Calculated properties

| crystal | symmetry | case | functional | result |
|---|---|---|---|---|
| AgAlGaS3Br | Cm | 1 + 1 superlattice | PET-OMAD-S (machine-learned potential) | B0 34 GPa |
| BiGd4SbO4 | Pmmn, #59 | periodic 2/2 multilayer | GGA-PBEsol | density 8.542 g/cm^3; average nearest-neighbor distance 2.491 Å; unit-cell parameter a 3.845 Å; lattice parameter b 13.39 Å; unit-cell parameter c 7.732 Å; mean bond length at the Bi site for 20-fold coordination 3.720 Å |